HSE gives CuAu-ordered GaAlAs2 in P-4m2 a least vertical distance from the holes' band to the next, near its edge, in HSE06 of 0.02 eV.